NiSi2, type A step (close-packed edge, {100}-type riser) between (111) terraces, fluorite-type, stepped (223) surface, no reconstruction, full Si-Ni-Si terrace termination, terrace width = 15.4 Å, step height = 1 layer, minimum-energy edge (PBEsol, mid-range μ), CN_min = 5 (Si), stoichiometric / RPBE on rescaled PBEsol geometries (remark: the same calculation in r2SCAN+rVV10 missed its lab check) / energy to form one repeat length of step edge: 567 meV / E_step per unit length: 146.4 meV/Å
RuAl [Pm-3m], [1-10] step on the (110) surface, unreconstructed single-layer step, vicinal (3 3 -1) surface, terrace width 8.9 Å, second most stable edge termination in PBEsol at mid-range chemical potentials, lowest-coordinated atom Ru (CN 7), deficit of 0.5 Al atoms per period relative to bulk and terraces / RPBE on rescaled PBEsol geometries (remark: the same calculation in r2SCAN+rVV10 missed its lab check) / E_step per period (μ halfway between the pure-element limits): 1405 meV / step energy per unit length at chemical potentials midway between the pure-element limits: 329.0 meV/Å / formation energy per step period at the chemical potential of elemental ruthenium: 1091 meV / formation energy per step period at the chemical potential of elemental aluminum: 1720 meV